Compound & Space group & System & Theory & Remark & Result \\
\hline
the aqueous cleavage of the Si-N bond of Si(OH)2-NH in the ring Si(OH)2NH(SiH2NH)2 (a cluster model of silicon nitride) by HF2⁻ & - & 3 further explicit waters, etchant at 1 mol/L, an alternative to the lowest path found, associative path & LC-ωPBE-D3(BJ)/SMD//B3LYP-D4 & this method missed its lab check; ωB97M-V's Si-N barriers are far below those from measured etch rates & maximum Gibbs energy rise from the reactants or any minimum to a later transition state at 25 °C 65.2 kJ mol⁻¹ \\
amorphous In-Ga-Zn oxide (In:Ga:Zn = 3:1:2) & - & O atom (bonded to 3 In; 2.55 Å from the defect) at an O vacancy (charge +2; the missing O was bonded to 3 In; nearest metals In at 2.1 Å, In at 2.2 Å, In at 2.6 Å, In at 2.7 Å and Zn at 3.6 Å) & DFT (r2SCAN) & such values missed their lab check; a learned potential made the glass & ¹⁷O quadrupole coupling constant (C_Q) 5.99 MHz; electric-field-gradient (EFG) asymmetry η 0.15 \\
aqueous cleavage of the Zn-O bond of Zn(OH)(H2O)2-OGa(OH)2(H2O) (a cluster model of an oxide of In, Ga, Zn or Sn, such as IGZO or ITO) by water & - & 3 extra explicit H2O, pure water, hydrolysis reaction & LC-ωPBE-D3(BJ)/SMD//B3LYP-D4 & this method missed its lab check; includes the metal's uptake of water; the metal may hold too few waters; forms with a further bridge, which can be much lower, were left out & G(reactant complex) − G(separated reactants) at 25 °C -5.2 kJ mol⁻¹; ΔG$_{TS}$ relative to the free reactants for Zn–O bond scission at 25 °C 30.8 kJ mol⁻¹; free energy of the product complex with respect to the isolated reactants at 25 °C 9.9 kJ mol⁻¹ \\
dissociation of adsorbed RhCl(CO) into adsorbed Rh(CO) and Cl on Rh(111) & - & - & optB88-vdW//rev-vdW-DF2 & the same calculation in rev-vdW-DF2 missed its lab check & energy barrier for the surface reaction from the adsorbed initial state 0.45 eV \\
(001)-oriented monoclinic HfO$_{2}$ between two (111)-oriented TiN electrodes & - & Ti atom (bonded to 1 O at 2.00 Å and 3 N at 2.01 to 2.09 Å; in the electrode's outer plane) in a stack & r2SCAN ΔSCF & atoms' shifts narrowly missed their lab check; one small model of the interface & binding energy of the titanium 2p3/2 core level from the Fermi energy, calibrated using one experimental line 454.55 eV; Ti 2p BE shift vs. the electrode-interior average -0.66 eV \\
InAs (F-43m) with Ge on 3.7% of the As sites (6.6×10²⁰ cm⁻³) & - & periodic array of neutral dopants, at the undoped r2SCAN+rVV10 lattice, no spin-orbit coupling & LAK on r2SCAN geometries & the same calculation in HSE06 missed its lab check & absorption-edge blueshift 0.297 eV; optical effective mass of the valence-band holes 0.497 m_0; ħω_p 1.35 eV \\
Au & Fm-3m & Rh on Au's site & DFT (r2SCAN) & - & relaxation volume V$_{rel}$ calculated with a supercell of 216 lattice sites -4.3 Å3; separation between the defect atom and its nearest Au neighbour 2.88 angstrom; Bader charge on the Rh point-defect atom 0.14 e \\
amorphous In2O3 & - & In atom (with a share of the trapped electrons; neighbours O at 2.01, 2.15 and 2.17 Å; nearest metal In at 2.73 Å; 5.79 Å from the defect) at interstitial H (charge -1; as a hydroxyl; nearest metals In at 2.6 Å, In at 2.7 Å, In at 2.8 Å, In at 2.9 Å and In at 3.0 Å) & r2SCAN ΔSCF & not checked against measurements; a learned potential made the glass; metals trap two of the electrons, and in HSE06 such forms are almost never as stable as charge +1; includes a lasting rearrangement of the glass; without the cell's charged background, about 0.2 eV higher per unit of positive charge & In 3d core-level shift (CLS) from the mean In binding energy in the pristine film 0.07 eV \\